Calculated properties

Compound; Symmetry; System; Theory; Result
Cs2LiCu5Se6; P42/nnm, #134; -; r2SCAN meta-GGA; cell volume per atom 23.2 Å3/atom
BaGa2O4; Pna21; -; r2SCANh; formation enthalpy -2.47 eV per atom
MgCd2Sb6; I4122; -; r2SCAN+rVV10; "theoretical density 5.79 g/cc; decomposition energy ΔEd (compound minus competing phases) 24 meV per atom; cohesive energy per atom 2.46 eV per atom"
CsGeH3; R3m; -; r2SCAN+rVV10; "theoretical density 3.64 g/cc; decomposition energy ΔEd (compound minus competing phases) 9 meV per atom; cohesive energy per atom 2.58 eV per atom"
BaCd4Se2S3; P-4m2, #115; -; HSE06 hybrid DFT; theoretical min. direct gap 2.18 eV
Tl2AgBrCl2; I4/mmm, #139; -; r2SCAN meta-GGA; total magnetic moment per atom 0.00 μB per atom
BeMo2O4; Ima2, #46; -; r2SCAN+U; total magnetic moment per atom 0.00 μB per atom
HgGe2Si2O7; P-1, #2; -; HSE06, of the electrons alone, at long wavelengths; "linear birefringence 0.283; refractive index 1.698"
CaZnSiH; P4/nmm; -; r2SCAN meta-GGA; "current spin polarization (I_maj − I_min)/(I_maj + I_min) 0.00 %; minimum directional plasma frequency 3.20 eV; largest principal plasma frequency 5.37 eV; resistivity × mean free path (ρλ) 15.9 10⁻¹⁶ Ω m²; ρλ figure of merit along the optimum axis 12.5 10⁻¹⁶ Ω m²; worst-axis ρλ product 34.5 10⁻¹⁶ Ω m²"
TiSnO3; I4, #79; -; MPB, on r2SCAN with the gap of HSE06; minimum waveguide pitch (two guides, λ = 633 nm) 777 nm
ScNb3O6; P6322, #182; (11-24) surface; r2SCAN meta-GGA; surface energy γ 1.89 J m-2
TiTaS4; P2/m; -; r2SCAN+rVV10, from the Fermi surface; mean plasma frequency 3.55 eV
SrFeCuAs2; Cccm, #66; -; r2SCAN meta-GGA; cell volume per atom 19.9 Å3/atom
Sc3IrSe3; Pm-3m; -; r2SCAN meta-GGA; "theoretical density 6.02 g/cc; decomposition energy ΔEd (compound minus competing phases) 393 meV per atom; cohesive energy per atom 5.16 eV per atom"
InPb3Bi; Cm, #8; -; DFT (PBEsol); "logarithmic average phonon frequency ω_log with spin-orbit coupling 4.4 meV; London penetration depth λL in the clean limit, including SOC 50 nm; clean-limit coherence length with SOC 56 nm; superconducting gap anisotropy on the Fermi surface including spin-orbit coupling 19 %; electron–phonon coupling constant times mean square phonon energy, including spin–orbit coupling 48 meV²"
NbOI2; C2; -; G0W0@r2SCAN (with r2SCAN's spin-orbit coupling added); "theoretical spin-orbit-corrected G0W0 minimum direct gap 1.84 eV; lowest direct bandgap relative to the fundamental bandgap (one-shot GW with spin-orbit interaction) 0.08 eV"